First-principles data

* WVCN (P3m1), +1.6% uniaxial strain along [11-20]: PBEsol+DMFT largest persistent d-electron local moment in the paramagnet 0.098 μ_B, highest instantaneous on-site magnetic moment of the d electrons 1.732 μ_B, quasiparticle mass enhancement 1/Z 1.189
* MgCd2ZnSO3 (Pm), -0.8% uniaxial strain along [010]: DFT-PBEsol (remark: without LO-TO splitting) top zone-centre optical mode 521 cm^-1
* Al$_{2}$Ag$_{3}$La (P6/mmm): WC average DOS within approximately ±0.4 eV of the Fermi level 0.576 states/eV per atom
* B3N2P (Imm2): SCAN+rVV10 atomic volume 7.7 Å³ per atom